DFT results

When neutral In_Sn in monoclinic AgInSn (No. 10) (24-atom supercell, elemental reference states) is calculated with r²SCAN, the E_f is -0.26 eV. When monoclinic Li2NbO3 (No. 12) is calculated with GGA-PBEsol, the bulk modulus B0 is 113 GPa. When a (010) film of Li2PbO3 (about 14 Å thick, with Zr for the outermost Pb) is calculated with r²SCAN, the ionisation energy is 5.73 eV. We ran GGA-PBEsol on Ni_Fe in cubic FePtSc2 (No. 225) (1/8 substitution) and found that its lattice parameter a is 6.340 Å, its average of the 8 shortest interatomic distances from the doping site is 2.765 Å and its volume change per atom is 0.667 %. We ran GGA-PBEsol on the (11-20) surface of La2PdAgGe2 (P-6m2) (11.0 Å film) and found that its electron work function is 3.91 eV. When monoclinic Ga2In5Sn4 (No. 12) is calculated with LDA, the density of states within about 0.4 eV of the Fermi energy is 0.472 states/eV per atom. When Ca4LaY3Te7S (P1) (close pair) is calculated with r2SCAN+SOC (remark: doubtful: it includes the strain energy of another functional's geometry), the pair interaction energy E_int (negative values indicate attraction) is -0.139 eV. We ran GGA-PBEsol on the (11-20) surface of SrPtSb (P-6m2) (9.0 Å film) and found that its electron work function is 3.85 eV. We ran HSEsol+SOC on S_P (next to 1 P and 3 Pd) in rhombohedral AuP8Pd3 (No. 148) (12.5% S doping) and found that its density of states within about 0.4 eV of the Fermi energy is 0.299 states/eV per atom. When cubic AgInLaMg (No. 216) is calculated with PET-MAD-S 1.6 (machine-learned potential), the longitudinal wave speed cL in a polycrystal is 3.131 km/s, the transverse acoustic velocity vT in polycrystalline form is 1.042 km/s and the elastic Debye temperature θD is 121.0 K. When neutral Vac_As (site 2 of 5) in trigonal Al5As5GaSb (No. 156) (48-atom supercell, elemental reference states) is calculated with GGA-PBEsol (remark: doubtful), the E_f is 2.70 eV. When Y_La in tetragonal BCo2LaP (No. 107) (1/5 substitution) is calculated with rVV10, the density of states within about 0.4 eV of the Fermi energy is 0.614 states/eV per atom.